{"formula": "hexagonal close-packed yttrium", "xc": "PBEsol", "electronic density of states near the Fermi level (within about 0.2 eV) [states/eV per atom]": 1.940}